Simulation summary

At the scalar-relativistic r2SCAN level, the palladium–tellurium neutral-atom pair in isolation (lowest electronic state found, the interaction energy over the bare nuclei's repulsion) (remark: not checked against measurements) shows a screening function (0.35 Å apart) of 0.0915, a screening function (0.4 Å apart) of 0.0723, a screening function (0.45 Å apart) of 0.0589, a screening function (0.5 Å apart) of 0.0487, a screening function (0.6 Å apart) of 0.0333 and a screening function (0.7 Å apart) of 0.0224. At the rev-vdW-DF2 on r2SCAN+rVV10 geometries level, one palladium atom on an unsupported, defect-free monolayer of 1T-TiS2 (remark: not checked against measurements) shows a barrier to pass through the sheet from where it lands of 2.20 eV. According to ωB97M-V//ωB97X-D3(BJ), dissociative electron attachment to gas-phase TiCl3Br yielding TiCl2Br⁻ + Cl (remark: not checked against measurements; unsure, as CCSD(T) disagrees) has a thermochemical threshold energy at 0 K of 1.33 eV. According to LDA, an AbA-CbC-stacked antiparallel bilayer with MoSe2 on top of WSe2 (sites lettered from the bottom, anions in capitals, strained to a common lattice, doped by two symmetric gates, carriers at 300 K, atoms held fixed) (remark: not checked against measurements) has a share of the carriers on layer 1 from the bottom with 3×10¹³ holes per cm² of 0.59, a share of the carriers on layer 2 from the bottom with 3×10¹³ holes per cm² of 0.41, a share of the carriers on layer 1 from the bottom with 1×10¹³ holes per cm² of 0.61, a share of the carriers on layer 2 from the bottom with 1×10¹³ holes per cm² of 0.39, a share of the carriers on layer 1 from the bottom with 0.3×10¹³ holes per cm² of 0.62 and a share of the carriers on layer 2 from the bottom with 0.3×10¹³ holes per cm² of 0.38. At the optB88-vdW//rev-vdW-DF2 level, the conversion of adsorbed CH2CH and adsorbed oxygen into adsorbed C2H2 and adsorbed OH on Ru(0001) (remark: not checked against measurements) shows a reaction energy (each species adsorbed separately) of 0.25 eV. According to transition-state theory on rev-vdW-DF2//r2SCAN+rVV10, the reaction Mo(PhEt)(PhEt·H)* + H2 → MoH(PhEt)(PhEt·H)* + H* (with that H on an atom that held the fragment) on amorphous SiO2 with 4.1 OH per nm², carrying the product of O-H* + Mo(PhEt)2 → O-Mo(PhEt)(PhEt·H)* (1.45 nm² cell, gas at 10 Pa) (remark: not checked against measurements; a lower path may exist; a structure isn't fully relaxed; one patch of a glass that a learned potential made; the precursor's own reaction is doubtful; the saddle covers only part of the step; the slab has a lower form) has a Arrhenius activation energy of the reaction from the adsorbed state (250 °C) of 1.03 eV, a log10 of the rate constant of the reaction from the adsorbed state in s⁻¹ (250 °C) of 1.4 and a log10 of the forward rate per site in s⁻¹, ignoring the reverse reaction (250 °C) of -6.4. At the HSE06-D3(BJ) on r2SCAN+rVV10 geometries level, an individual Kr atom on a suspended, defect-free hexagonal bilayer SiO2 membrane (in its well within the opening) shows a calculated gap between the filled and empty levels at Γ (in a periodic sheet of 84 atoms) of 7.42 eV. At the ωB97M-V//ωB97X-D3(BJ) level, gaseous RuF2Cl2⁺ (doublet, cation of: dichlorodifluororuthenium) shows an electronic energy of the quartet relative to the doublet of 0.21 eV. At the r2SCAN level, Co hopping between interstitial positions in Nb2N (P-31m) (remark: not checked against measurements; a lower path may be missing) shows a migration barrier (within the (001) plane) of 1.36 eV, a upper bound on the migration barrier (in all three dimensions) of 2.17 eV and a solution energy at the highest saddle (against bulk Co) of 4.87 eV. According to rev-vdW-DF2, CHCOH adsorbed on Cu(111) has a zero-point energy change on adsorption of 0.07 eV, a net Bader charge on the adsorbate of -0.62 e, a work function change on adsorption (one adsorbate per 0.9 nm²) of -0.18 eV and a highest harmonic wavenumber of the adsorbate of 3610 cm-1. According to HSE06, Cl on S's site next to interstitial H in 2H-MoS2 (P63/mmc) (2H polytype, at the measured lattice, charge 0, Cs symmetry) has a bond length H-Mo (at the defect) of 1.611 Å. According to DD-r2SCAN, interstitial Li in baddeleyite-type HfO2 (net spin 0 μB at charge +1 and 1 μB at charge 0) (remark: one charge is never the lowest (negative U); the host also self-traps holes; such values missed their lab check) has an emission width at 0 K (hole capture at charge 0) of 0.55 eV.